According to HSE06 with spin-orbit coupling where it matters, at 300 K, orthorhombic MgGa2GeN4 (space group Pmn21, no. 31) has a m*_DOS,e (HSE06) of 0.23 m_e.

According to HSE06 with spin-orbit coupling where it matters, at 300 K, orthorhombic In2TiO5 (space group Pnma, no. 62) has a m*_DOS,e (HSE06) of 0.32 m_e.

According to HSE06 with spin-orbit coupling where it matters, at 300 K, TaVO5 (space group Pnma) has a m*_DOS,e (HSE06) of 0.72 m_e.

At the HSE06 with spin-orbit coupling where it matters, at 300 K level, tetragonal RaCaTi2O6 (space group P4/mmm, no. 123) shows a m*_DOS,e (HSE06) of 1.83 m_e.

According to HSE06 with spin-orbit coupling where it matters, at 300 K, layered perovskite Sr2Nb2O7 (space group Cmc21, no. 36) has a m*_DOS,e (HSE06) of 1.46 m_e.

At the HSE06 with spin-orbit coupling where it matters, at 300 K level, monoclinic Ba3Ca2Si2N6 (space group C2/c, no. 15) shows a m*_DOS,e (HSE06) of 0.56 m_e.

At the HSE06 with spin-orbit coupling where it matters, at 300 K level, tetragonal Sr3AlSbO7 (space group I4mm, no. 107) shows a m*_DOS,e (HSE06) of 0.58 m_e.

At the HSE06 with spin-orbit coupling where it matters, at 300 K level, Ca2BiO2(AsO4) (space group Cmc21) shows a m*_DOS,e (HSE06) of 1.61 m_e.

According to HSE06 with spin-orbit coupling where it matters, at 300 K, Sr3Nd4O9 (space group Cc) (remark: without spin-orbit coupling) has a m*_DOS,e (HSE06) of 1.95 m_e.

At the HSE06 with spin-orbit coupling where it matters, at 300 K level, Sr4Al6WO16 (space group I-43m) shows a m*_DOS,e (HSE06) of 0.56 m_e.

According to HSE06 with spin-orbit coupling where it matters, at 300 K, hexagonal Mg2Sn3O8 (space group P63mc, no. 186) has a m*_DOS,e (HSE06) of 0.31 m_e.

At the HSE06 with spin-orbit coupling where it matters, at 300 K level, orthorhombic LaInO3 shows a m*_DOS,e (HSE06) of 0.44 m_e.